Computed values

Na₃Ba₃AsSb₂ in P-62m, point defect Ba_Na×, supercell size: 27 atoms, reference: pure elements | r²SCAN | formation energy: 0.58 eV